First-principles data

## B6AlInP4As4 (space group P1)
GGA-PBEsol results
excess enthalpy over a mechanical mixture of Cm B3AlP2As2 and Cm B3InP2As2: 6.689 meV per atom